Simulation summary

Within r2SCAN+rVV10, the etch step *NbO + *F → NbOF(g) (the Nb is an adatom, and takes F from the terrace) on Nb(110) with 3.3 F per nm² on its terrace (1.23 nm² cell) is found to have a Nb-F distance at the transition state (a bond that the reaction forms) of 2.58 Å, a Nb-F distance at the transition state (a bond that the reaction breaks, shorter of two) of 2.31 Å, a Nb-F distance at the transition state (a bond that the reaction breaks, longer of two) of 2.68 Å and a lower bound on the transition state's imaginary frequency of 169 cm-1.